DFT results

Q: What does DFT (r2SCAN) give for a neutral La interstitial in Sr2LaNbN4 (Pmn21) (32-atom cell) (remark: doubtful)?
A: The net magnetic moment of the simulation cell (spin only) is 2.984 μB.